r2SCAN+rVV10 gives a free-standing (101) film of 5 cation layers cut from tetragonal (P42/nmc) HfO2 (indexed on a 3.6 × 3.6 × 5.2 Å cell, with 4 × (O replaced by 2 F) on each face per 45 Å² cell) (remark: not checked against measurements; it may have no barrier to the lower form; only metastable) a mean bond length of F bound to 2 cations (inside the film) of 2.16 Å and a mean Bader charge of F bound to 2 cations (inside the film) of -0.78 e.
r2SCAN+rVV10 predicts that a freestanding Hf0.5Zr0.5O2 membrane with (001) faces and 6 cation layers, derived from the polar oIII polymorph (Pca2_1) (alternating hafnium and zirconium planes, polar c axis, 2 HF taken up for every 26 Å² of each face, faces designated by the polarization as cut) (remark: not checked against measurements; the film left that phase as it relaxed, and what it became depends on the search) has a mean bond distance from F to its 2 nearest-neighbor cations at the surface the polarization points away from of 2.15 Å, a Bader charge averaged over F atoms bound to 2 cations on the face with negative polarization charge of -0.78 e, a mean bond distance from O to its 3 nearest-neighbor cations at the surface the polarization points away from of 2.07 Å, a Bader charge averaged over O atoms bound to 3 cations on the face with negative polarization charge of -1.29 e, an average bond length of OH coordinated to 2 cations on the negatively polarized surface of 2.15 Å and a Bader charge averaged over OH species bonded to 2 cations at the surface with negative bound charge of -0.65 e.
r2SCAN+rVV10 gives a freestanding ZrO2 membrane with (001) faces and 2 cation layers, derived from the polar oIII polymorph (Pca2_1) (c as polar axis, both surfaces F-substituted, each with 2 × (2 F for one O) per 27 Å², P+ and P− faces as cut) (remark: not checked against measurements; the film left that phase as it relaxed, and what it became depends on the search) a mean bond distance from F to its 2 nearest-neighbor cations at the surface the polarization points away from of 2.12 Å, a Bader charge averaged over F atoms bound to 2 cations on the face with negative polarization charge of -0.75 e, a mean bond distance from O to its 3 nearest-neighbor cations at the surface the polarization points away from of 2.08 Å and a Bader charge averaged over O atoms bound to 3 cations on the face with negative polarization charge of -1.29 e.